Calculated properties

According to HISS, an oxygen divacancy in monoclinic hafnium dioxide [#14] (4-fold Hf-coordinated O site (mean distance 2.20 Å) and 4-fold Hf-coordinated O site (mean distance 2.20 Å), total magnetic moment 1 μB for q = -1 and 0 μB for q = -2) (remark: the spin is unsure; such values missed their lab check) has a vertical photoionization energy for electron emission from charge state -2 of 1.18 eV.